DFT results

| compound | symmetry | method | result | expt. |
|---|---|---|---|---|
| FeBaLiF$_{6}$ | P312 | r2SCAN+U | basal-plane hole effective mass 9.5 m₀; hole effective mass along the c axis 9.6 m₀ | - |
| SrBaLi$_{2}$AsP | P3m1 | DFT (r2SCAN) | basal-plane hole effective mass 0.59 m₀; hole effective mass along the c axis 0.52 m₀ | - |
| W$_{2}$TlRb$_{3}$S$_{8}$ | P$\bar{3}$m1 | r2SCAN+rVV10 | basal-plane hole effective mass 0.98 m₀; hole effective mass along the c axis 3.9 m₀ | - |
| Ac$_{2}$NdRb$_{3}$Te$_{6}$ | C2/m | r2SCAN+rVV10 | a-axis hole effective mass 0.58 m₀; hole effective mass along [010] 0.58 m₀; out-of-plane hole effective mass (⊥ ab) 2.4 m₀ | - |
| SnK$_{2}$I$_{2}$Br$_{2}$ | C2/m | r2SCAN+rVV10 | m$_{h}$* (5° from c) 0.58 m₀; hole effective mass along [010] 0.97 m₀; effective mass of holes at 5° to the bc-plane normal 4.6 m₀ | - |
| Nb$_{3}$LaSr$_{3}$O$_{12}$ | R3 | DFT (r2SCAN) | basal-plane hole effective mass 3.9 m₀; hole effective mass along the c axis 5.3 m₀ | - |
| Tl$_{2}$SbBr$_{5}$ | C2 | r2SCAN+rVV10 | hole effective mass along [010] 0.61 m₀; m$_{h}$* (6° from c) 0.79 m₀; effective mass of holes at 6° to the bc-plane normal 7.0 m₀ | - |
| V$_{6}$FeSb$_{3}$O$_{24}$ | R3 | r2SCAN+U | basal-plane hole effective mass 15 m₀; hole effective mass along the c axis 6.9 m₀ | - |
| K$_{2}$PS$_{5}$ | P$\bar{1}$ | r2SCAN+rVV10 | hole mass m$_{h}$ at 11 degrees from [1$\bar{1}$$\bar{1}$] 1.5 m₀; effective hole mass at 24 degrees from the direction perpendicular to the a–c plane 1.6 m₀; hole band mass in a direction inclined at 21° to [100] 3.8 m₀ | - |
| C$_{7}$H$_{6}$N$_{4}$S | P$\bar{1}$ | r2SCAN+rVV10 | hole effective mass m$_{h}$* at 18° from the (001) normal 2.9 m₀; hole mass m$_{h}$ at 9 degrees from [1$\bar{1}$0] 5.8 m₀; hole band mass in a direction inclined at 29° to [100] 30 m₀ | - |
| Tl2NpF6 | Cmcm | DFT (r2SCAN) | hole effective mass along [010] 23 m₀; hole effective mass along the c axis 23 m₀; a-axis hole effective mass 47 m₀ | - |
| SrTaF6 | R-3m | DFT (r2SCAN) | basal-plane hole effective mass 26 m₀ | - |
| CrOCl | Pmmn | r2SCAN+U+rVV10 | hole effective mass along [010] 0.58 m₀; hole effective mass along the c axis 2.3 m₀; a-axis hole effective mass 2.7 m₀ | - |
| AgCaAsO$_{4}$ | Cmcm | DFT (r2SCAN) | hole effective mass along the c axis 1.0 m₀; hole effective mass along [010] 1.7 m₀; a-axis hole effective mass 7.2 m₀ | - |
| Si | Cm | DFT (r2SCAN) | m$_{h}$* (2° from c) 0.22 m₀; hole effective mass along [010] 0.95 m₀; effective mass of holes at 2° to the bc-plane normal 1.7 m₀ | Si (phase not stated): hole mass = 0.16 m_e (smallest effective mass) |
| MnCoO$_{4}$ | Pmc2$_{1}$ | r2SCAN+U+rVV10 | hole effective mass along [010] 3.2 m₀; hole effective mass along the c axis 4.4 m₀; a-axis hole effective mass 4.5 m₀ | - |
| Ti$_{3}$SrBa$_{2}$O$_{9}$ | Cmm2 | DFT (r2SCAN) | hole effective mass along [010] 1.0 m₀; a-axis hole effective mass 1.0 m₀ | - |
| IrTlBr$_{6}$ | C2/m | r2SCAN+rVV10 | hole mass m$_{h}$ at 11 degrees from [10$\bar{1}$] 1.0 m₀; hole effective mass along [010] 1.7 m₀; hole mass m$_{h}$ at 2 degrees from [101] 7.5 m₀ | - |
| AlHg$_{2}$CsS$_{4}$ | I222 | r2SCAN+rVV10 | hole effective mass along [010] 1.8 m₀; a-axis hole effective mass 2.8 m₀; hole effective mass along the c axis 7.1 m₀ | - |
| Al$_{2}$SrB$_{28}$ | P1 | DFT (r2SCAN) | hole mass m$_{h}$ at 19 degrees from [1$\bar{1}$0] 0.70 m₀; hole effective mass m$_{h}$* at 19° from the (001) normal 1.3 m₀; hole mass m$_{h}$ at 6 degrees from [110] 4.7 m₀ | - |
| Bi$_{4}$O$_{4}$Se$_{3}$ | Amm2 | DFT (r2SCAN) | hole effective mass along [010] 0.26 m₀; a-axis hole effective mass 0.58 m₀ | - |
| SnSeS | P6$_{3}$mc | r2SCAN+rVV10 | basal-plane hole effective mass 1.3 m₀; hole effective mass along the c axis 5.2 m₀ | - |
| HoNaGeO$_{4}$ | Pnma | DFT (r2SCAN) | hole effective mass along [010] 1.5 m₀; hole effective mass along the c axis 4.8 m₀ | - |
| C4H14Cl2N2OV | C2/c | r2SCAN+rVV10 | hole effective mass along the c axis 4.1 m₀; effective hole mass m$_{h}$ along the reciprocal axis a* 26 m₀ | - |
| Bi$_{3}$Sr$_{5}$N | I4/mcm | r2SCAN+rVV10 | basal-plane hole effective mass 2.5 m₀; hole effective mass along the c axis 4.0 m₀ | - |
| CrBiO$_{4}$ | P2$_{1}$/c | r2SCAN+U+rVV10 | hole effective mass m$_{h}$* at 17° from the (001) normal 0.95 m₀; hole effective mass along [010] 3.3 m₀; hole band mass in a direction inclined at 17° to [100] 9.1 m₀ | - |
| Ag$_{2}$CsIBr$_{2}$ | P2$_{1}$/m | r2SCAN+rVV10 | hole effective mass along the c axis 0.77 m₀; hole effective mass along [010] 2.5 m₀; effective hole mass m$_{h}$ along the reciprocal axis a* 38 m₀ | - |
| AlK$_{2}$Br$_{5}$ | I4mm | r2SCAN+rVV10 | basal-plane hole effective mass 2.2 m₀; hole effective mass along the c axis 5.2 m₀ | - |
| AgFr$_{2}$As | Cmcm | r2SCAN+rVV10 | a-axis hole effective mass 0.64 m₀; hole effective mass along the c axis 1.9 m₀; hole effective mass along [010] 2.3 m₀ | - |
| Ca5Si2N6 | C2/c | DFT (r2SCAN) | hole band mass in a direction inclined at 8° to [100] 0.62 m₀; hole effective mass m$_{h}$* at 8° from the (001) normal 1.6 m₀; hole effective mass along [010] 6.0 m₀ | - |
| TiO$_{2}$ | C2/m | DFT (r2SCAN) | hole mass m$_{h}$ at 34 degrees from [101] 0.92 m₀; hole mass m$_{h}$ at 20 degrees from [10$\bar{1}$] 2.2 m₀; hole effective mass along [010] 2.2 m₀ | TiO2 (anatase, I41/amd): hole mass = 0.8 m_e |
| Sn$_{7}$GeO$_{16}$ | Immm | DFT (r2SCAN) | a-axis hole effective mass 1.4 m₀; hole effective mass along [010] 1.5 m₀; hole effective mass along the c axis 2.1 m₀ | - |